Computed values

crystal	space group	system	functional	remark	result
Pb3 Si1	#156	-	PBE	-	density of states N(E) averaged over approximately EF ± 0.2 eV 0.451 states/eV per atom
Au1 Pb4	#68	starting from the Ccca structure	AM05	-	density of states N(E) averaged over approximately EF ± 0.2 eV 0.500 states/eV per atom
Co1 Ge1 Ti1	#189	+0.8% isotropic strain within the (0001) plane	PBEsol	-	density of states N(E) averaged over approximately EF ± 0.2 eV 0.825 states/eV per atom; degree of spin polarisation around EF 11.16 %; maximum site-projected spin moment 0.259 μB; ΔE vs. the undeformed cell 1.068 meV/atom; mean in-plane stress (negative in compression) 1.642 GPa
Ba4BiSb	I4mm	-1.6% biaxial strain in the (001) plane	PBE	-	density of states N(E) averaged over approximately EF ± 0.2 eV 0.654 states/eV per atom; ΔE vs. the undeformed cell 3.008 meV/atom; mean in-plane stress (negative in compression) -0.659 GPa
Cd	R-3m	-	vdW-DF-cx	doubtful: it relaxed to a cell whose proportions differ from the given one's by over 8%	density of states N(E) averaged over approximately EF ± 0.2 eV 0.353 states/eV per atom; mean Fermi velocity ⟨vF⟩ 14.80 10⁵ m/s; E − E_hcp 4.55 meV/atom
L12 Pt3Ag	Pm-3m	-	revPBE	-	density of states N(E) averaged over approximately EF ± 0.2 eV 0.936 states/eV per atom; mean Fermi velocity ⟨vF⟩ 4.194 10⁵ m/s
In1 Li1 O1	#123	+1.6% isotropic strain within the (110) plane	r²SCAN	-	density of states N(E) averaged over approximately EF ± 0.2 eV 0.122 states/eV per atom
Ge2 Pb3 Si1	#156	at the lattice parameters of Sn3Ge2Si	LDA	-	density of states N(E) averaged over approximately EF ± 0.2 eV 0.058 states/eV per atom
Al2 Ni3 Ti3	#6	+2% axial strain in the [001] direction	WC	-	density of states N(E) averaged over approximately EF ± 0.2 eV 0.875 states/eV per atom
C1 Ge3 Si3 Sn1	#25	-1.2% isotropic strain within the (001) plane	LDA	-	density of states N(E) averaged over approximately EF ± 0.2 eV 0.131 states/eV per atom
Co1 Fe1 Ni2	#216	-	WC	-	density of states N(E) averaged over approximately EF ± 0.2 eV 1.145 states/eV per atom; mean Fermi velocity ⟨vF⟩ 2.171 10⁵ m/s; degree of spin polarisation around EF -69.35 %; maximum site-projected spin moment 2.709 μB
TiGe	P63/mmc	-	PBE	-	density of states N(E) averaged over approximately EF ± 0.2 eV 0.290 states/eV per atom; mean Fermi velocity ⟨vF⟩ 3.061 10⁵ m/s; shear modulus (VRH average) 16.50 GPa; Hill-averaged Young's modulus 46.37 GPa; ν_VRH 0.405
Co1 Cu1	#59	-	PBEsol	-	density of states N(E) averaged over approximately EF ± 0.2 eV 0.875 states/eV per atom; degree of spin polarisation around EF -59.57 %; shear modulus (VRH average) 79.50 GPa; Hill-averaged Young's modulus 209.7 GPa; maximum site-projected spin moment 1.476 μB; polarization-averaged intraband plasma energy 5.937 eV
O4 Ti1 W1	#65	+1% axial strain in the [001] direction	LAK	-	density of states N(E) averaged over approximately EF ± 0.2 eV 0.603 states/eV per atom
Nb2 S3 Se1	#156	-	PBE+D3(BJ)	-	density of states N(E) averaged over approximately EF ± 0.2 eV 0.883 states/eV per atom
C1 Mo2 N2 Ta1	#187	-	rSCAN	-	density of states N(E) averaged over approximately EF ± 0.2 eV 0.292 states/eV per atom
C1 Mo1 N2 Ti2	#44	-	PBEsol	-	density of states N(E) averaged over approximately EF ± 0.2 eV 0.411 states/eV per atom
FeB-type HfSi	-	-	SCAN	-	density of states N(E) averaged over approximately EF ± 0.2 eV 0.207 states/eV per atom
C1 Ta1	#194	-	PBEsol	-	density of states N(E) averaged over approximately EF ± 0.2 eV 0.440 states/eV per atom
VWN2	R-3m	on the lattice of TiWN2	LAK	-	density of states N(E) averaged over approximately EF ± 0.2 eV 0.604 states/eV per atom; mean Fermi velocity ⟨vF⟩ 3.460 10⁵ m/s; degree of spin polarisation around EF 53.46 %; maximum site-projected spin moment 1.981 μB
Pb1 S1 Se1 Zn1	#123	P = 2 GPa	PBE	-	density of states N(E) averaged over approximately EF ± 0.2 eV 0.215 states/eV per atom; mean Fermi velocity ⟨vF⟩ 7.144 10⁵ m/s
Ir1 Pd2 Si4 Ti1	#6	-	rSCAN	-	density of states N(E) averaged over approximately EF ± 0.2 eV 0.251 states/eV per atom
tetragonal BaFe2As2	#139	+2.4% isotropic strain within the (001) plane	PBEsol	-	density of states N(E) averaged over approximately EF ± 0.2 eV 0.567 states/eV per atom; ΔE vs. the undeformed cell 8.103 meV/atom; mean in-plane stress (negative in compression) 3.062 GPa
Ni4 Ta1 Ti1	#216	-	rSCAN	-	density of states N(E) averaged over approximately EF ± 0.2 eV 1.099 states/eV per atom; degree of spin polarisation around EF 42.16 %; maximum site-projected spin moment 0.610 μB
A15 Zr3Sn	-	-	PBE	-	density of states N(E) averaged over approximately EF ± 0.2 eV 1.382 states/eV per atom
dhcp Mg	-	initial structure: P63/mmc	LDA	doubtful	density of states N(E) averaged over approximately EF ± 0.2 eV 0.470 states/eV per atom; mean Fermi velocity ⟨vF⟩ 8.980 10⁵ m/s
C1 N2 Ti3	#164	-	PBEsol	-	density of states N(E) averaged over approximately EF ± 0.2 eV 0.371 states/eV per atom
Mg1 O3 Ta1	#221	-	vdW-DF	-	density of states N(E) averaged over approximately EF ± 0.2 eV 0.317 states/eV per atom; shear modulus (VRH average) 39.85 GPa; Hill-averaged Young's modulus 111.5 GPa; elastic stiffness constant C11 354.9 GPa; elastic stiffness constant C12 98.05 GPa; elastic stiffness constant C44 13.11 GPa
Co1 Fe2 Mn2 Ni3	#99	P = 5 GPa	PBE	-	density of states N(E) averaged over approximately EF ± 0.2 eV 1.987 states/eV per atom; maximum site-projected spin moment 0.897 μB
Au1 Zr3	#223	at the lattice parameters of Ta3Au	LDA	-	density of states N(E) averaged over approximately EF ± 0.2 eV 0.938 states/eV per atom
Se2 Sr1 Ta1	#187	-	LDA	-	density of states N(E) averaged over approximately EF ± 0.2 eV 0.551 states/eV per atom; mean Fermi velocity ⟨vF⟩ 3.482 10⁵ m/s
VNbCN	R3m	-	PBEsol	-	density of states N(E) averaged over approximately EF ± 0.2 eV 0.433 states/eV per atom; mean Fermi velocity ⟨vF⟩ 4.571 10⁵ m/s